Task: estimate the DFT (PBEsol) result for tetragonal SrRu2Ge2 in No. 139.
Answer: bulk modulus B 91 GPa

Task: estimate the PET-OMat-S (machine-learned potential) result for rhombohedral V2WCr2 in No. 166.
Answer: bulk modulus B 222 GPa

Q: What does PET-OMat-S (machine-learned potential) give for RuNi4 in Immm?
A: The bulk modulus B is 214 GPa.

Task: estimate the DFT (r2SCAN) result for UAs in P63/mmc (started as wurtzite) (remark: doubtful).
Answer: bulk modulus B 59 GPa
Experiment gives UAs (6-coordinated, Fm-3m) a bulk modulus of 100.7 GPa.